Simulation summary

crystal, symmetry, system, method, remark, result
RuTe2, Pa-3, self-trapped hole, r²SCAN, no self-trapped carrier was found, self-trapping energy 0.00 eV
lead tetraborate (PbB₄O₇), "Pmn2₁, #31", self-localized electron, r²SCAN, no self-trapped carrier was found, self-trapping energy 0.00 eV
beta-La₂WO₆, "P2₁2₁2₁, #19", hole trapped by its own lattice distortion, r²SCAN, -, self-trapping energy 1.03 eV; trap level above the valence band edge 2.29 eV; lattice distortion energy 1.26 eV; migration barrier 0.50 eV
Bi₂CuSbO₆, "P2₁/c, #14", self-localized electron, r²SCAN, -, self-trapping energy 0.39 eV; energy level below the conduction band minimum 1.59 eV; lattice distortion energy 1.20 eV
Ba₃ThSe₅S₂, "Imm2, #44", self-localized electron, r2SCAN+rVV10, -, self-trapping energy 0.76 eV; energy level below the conduction band minimum 1.65 eV; lattice distortion energy 0.89 eV; migration barrier 0.43 eV
Cd₂Sn₂AsP₃, "C2, #5", self-localized electron, r2SCAN+rVV10, no self-trapped carrier was found, self-trapping energy 0.00 eV
SrBi2O6, P-31m, self-trapped electron, r²SCAN, no self-trapped carrier was found, self-trapping energy 0.00 eV
CaB₅O₈(OH)·H₂O, "P2₁/c, #14", self-localized electron, r2SCAN+rVV10, -, self-trapping energy 1.14 eV; energy level below the conduction band minimum 4.84 eV; lattice distortion energy 3.70 eV